Formula	Symmetry	System	Theory	Remark	Result
SrCaPd2CuGe3	P1	+1% uniaxial strain along [001]	r2SCAN	-	average DOS within approximately ±0.4 eV of the Fermi level 0.519 states/eV per atom; strain energy 0.323 meV atom⁻¹; tension-positive uniaxial stress 0.551 GPa
ordered KTa$_{0.5}$Nb$_{0.5}$O$_3$	Cm	uniaxial strain ∥ [001]: +2%	r2SCAN	doubtful	electron effective mass 0.62 m0
Sc$_2$CuO$_4$	I4/mmm	-	MACE-MPA-0 (machine-learned potential)	-	cell volume per atom 10.9 Å³/atom
SrPbTe$_2$	P4/mmm	using the CaPbTe$_2$ cell parameters	optB88-vdW	-	elastic constant C$_{33}$ 129.6 GPa; elastic constant C$_{44}$ 10.64 GPa; Poisson's ratio (Voigt–Reuss–Hill average) 0.297